DFT results

r2SCAN meta-GGA gives interstitial N in Pd (Fm-3m) (most stable site without zero-point energy, N next to 4 Pd) (remark: run without spin, though r2SCAN would give the crystal moments) a shortest N-Pd interatomic distance of 1.88 angstrom and a d(N–nearest ideal Pd site) of 1.69 angstrom.